Calculated properties

We ran r²SCAN+D3(BJ) on the (1 0 0) surface plane of AlIn$_2$Zr (space group I4/mmm) (6.2 Å film) and found that its surface formation energy is 1.60 J/m².
We ran r2SCAN meta-GGA on the (1 1 0) surface plane of CuRuNb (space group I4mm) (4.6 Å film) and found that its surface formation energy is 2.11 J/m².
When the (11-20) surface plane of LuFrS$_2$ (space group R-3m) (7.9 Å film) is calculated with sX-LDA (remark: doubtful: it includes the strain energy of another functional's geometry), the surface formation energy is 0.61 J/m².
When the (1 0 0) surface plane of GaAgSc (space group Immm) (8.9 Å film) is calculated with DFT (PBEsol), the surface formation energy is 1.49 J/m².
When the (0 1 0) surface plane of CrV$_4$Ti (space group C2/m) (4.1 Å film) is calculated with DFT (PBEsol), the surface formation energy is 2.55 J/m².
When the (10-10) surface of Y3Pd2Ga3Ge (space group P-62m) (6.4 Å film) is calculated with DFT (PBEsol), the surface formation energy is 1.48 J/m².
When the (1 1 0) surface plane of CuPd$_3$Pt$_2$ (space group P4/mmm) (5.8 Å film) is calculated with PET-MAD-S 1.6 (machine-learned potential), the surface formation energy is 1.86 J/m².
When the (1 0 0) surface plane of WCo$_2$Si$_2$ (space group I4/mmm) (3.5 Å film) is calculated with DFT (PBEsol), the surface formation energy is 2.51 J/m².
When the (101) surface of CaFeC (space group P4/nmm) (12.6 Å film) is calculated with HSE12s (remark: doubtful: it includes the strain energy of another functional's geometry), the surface formation energy is 1.21 J/m².
When the (10-10) surface of Pd2NiAu (space group R-3m) (4.0 Å film) is calculated with DFT (PBEsol), the surface formation energy is 1.73 J/m².
We ran DFT (PBEsol) on the (110) surface of NiMoO4 (space group Cmcm) (14.1 Å film) and found that its surface formation energy is 2.14 J/m².
When the (1 1 0) surface plane of SnAuAg (space group F-43m) (6.8 Å film) is calculated with HSE06 hybrid DFT (remark: doubtful: it includes the strain energy of another functional's geometry), the surface formation energy is 0.72 J/m².
When the (1 0 0) surface plane of MoW$_2$Nb$_8$ (space group C2/m) (11.5 Å film) is calculated with r2SCAN meta-GGA (remark: doubtful: it includes the strain energy of another functional's geometry), the surface formation energy is 3.05 J/m².
We ran PET-OMat-S (machine-learned potential) on the (11-20) surface plane of Hf$_2$S (space group P-3m1) (6.8 Å film) and found that its surface formation energy is 1.66 J/m².
When the (1 0 0) surface plane of AuLaO$_3$ (space group P2$_1$/m) (11.4 Å film) is calculated with HSE06 hybrid DFT, the surface formation energy is 0.60 J/m².
We ran DFT (PBEsol) on the (0 0 1) surface plane of NiY$_3$ (space group Pnma) (9.4 Å film) and found that its surface formation energy is 1.25 J/m².
We ran r2SCAN meta-GGA on the (0 1 0) surface plane of Ta$_2$SrO$_6$ (space group C2/m) (3.9 Å film) and found that its surface formation energy is 0.86 J/m².
We ran HISS on the (0 1 0) surface plane of BeMgSe$_2$ (space group Cm) (3.8 Å film) (remark: doubtful: it includes the strain energy of another functional's geometry) and found that its surface formation energy is 0.35 J/m².
We ran r²SCAN+rVV10 on the (1 0 1) surface plane of Co$_5$NbSc$_4$ (space group P4/mmm) (12.1 Å film) (remark: doubtful: it includes the strain energy of another functional's geometry) and found that its surface formation energy is 2.49 J/m².
When the (1 1 0) surface plane of NbTaSi (space group Fmmm) (4.4 Å film) is calculated with r2SCAN meta-GGA, the surface formation energy is 2.38 J/m².
When the (0 0 1) surface plane of Au$_3$InSbBi (space group P2$_1$/m) (8.8 Å film) is calculated with rev-vdW-DF2 (remark: doubtful: it includes the strain energy of another functional's geometry), the surface formation energy is 0.63 J/m².
When the (101) surface of BaLa4 (space group I4/mmm) (3.7 Å film) is calculated with HSE06 hybrid DFT (remark: doubtful: it includes the strain energy of another functional's geometry), the surface formation energy is 0.67 J/m².
We ran vdW-DF3-opt2 on the (1 1 0) surface plane of Ga$_2$CuBa$_8$ (space group C2/m) (10.8 Å film) (remark: doubtful: it includes the strain energy of another functional's geometry) and found that its surface formation energy is 0.44 J/m².
When the (0 0 1) surface plane of Ga$_5$Zn$_2$Ag$_4$ (space group C2/m) (12.6 Å film) is calculated with BEEF-vdW (remark: doubtful: it includes the strain energy of another functional's geometry), the surface formation energy is 0.78 J/m².